Task: estimate the PBEsol on HSE06 geometries result for a defect pair of Ge replacing La and an interstitial H atom in hexagonal La2O3 (charge +1, spin 1/2, about Cs symmetry, nucleus: La with 7 O at 2.34 to 2.66 Å, 3.45 Å from the atom with the most spin) (remark: this charge is never the stable one; the isotropic part lacks core polarization).
Answer: A_iso(¹³⁹La) 20.1 MHz and b(¹³⁹La) (A∥ = a_iso + 2b) 0.55 MHz